compound & symmetry & theory & result \\
\hline
Sc2O2Se & P63/mmc & HSE06 & calculated E$_{g}$^dir 2.81 eV \\
MgV$_{2}$O$_{2}$F$_{6}$ & P1, No. 1 & r²SCAN+U & elastic shear modulus 26 GPa; Young's modulus (Y) 64 GPa \\
BaSbO$_{2}$I & Cmcm, No. 63 & r²SCAN & theoretical density 5.58 g/cc; decomposition energy (negative if stable) -50 meV/atom; atomisation energy per atom 4.37 eV per atom \\
Ti$_{6}$Rh$_{7}$Al$_{16}$ & Fm$\bar{3}$m, No. 225 & r²SCAN & atomic volume 15.1 Å3/atom \\